First-principles data

crystal & symmetry & functional & calculated onset above band gap [eV] & onset of direct absorption at 10 per μm [eV] & direct absorption at 589 nm [per μm] & efficiency of an ideal solar cell 0.5 μm thick by direct absorption [%] \\
\hline
ZnIrSbO6 & P4_2nm & r2SCAN shifted to the HSE06 gap & 0.14 & 2.10 & 10 & 23.0 \\
Rb2ZnF5 & P4/mmm & r2SCAN shifted to the HSE06 gap & 0.82 & 2.53 & 0.025 & 8.4 \\
Na4MgNi4O10 & P1 & r2SCAN+U shifted to the HSE06 gap & 0.19 & 2.40 & 1.4 & 19.6 \\
Cd2OSe & I-42d & r2SCAN shifted to the HSE06 gap & 0.04 & 2.23 & 9.4 & 25.6 \\